crystal; space group; system; theory; result
OF (oxygen monofluoride); C2/c; -; the Bethe-Salpeter equation for an X-ray absorption spectrum (on r2SCAN's bands); σ_abs at the first F K-edge XAS peak (BSE) 4.19 Mb
Bi5GaF6; R32; -; HSE06 hybrid DFT; calculated electronic band gap 1.50 eV
SrCu2Se6; Pnnm; -; r2SCAN+rVV10; total magnetic moment per atom 0.00 μ_B/atom
NaLi7Cu4Pb2Sn2; P-42m; -; r2SCAN meta-GGA; total magnetic moment per atom 0.00 μ_B/atom
PdSe2; C2/c; (31-1) surface; r2SCAN meta-GGA; surface formation energy 0.61 J/m^2
NaVW2S6; P63/mcm; temperature: 300; r2SCAN+rVV10; phonon thermal conductivity along the c axis at 300 K from r2SCAN Boltzmann transport calculations 0.80 W/(m·K)
TmGeO; P-3m1; (10-10) surface; r2SCAN meta-GGA; surface formation energy 1.15 J/m^2
Ca2InTeO6; P21/c; -; r2SCAN meta-GGA; formation energy -2.17 eV/atom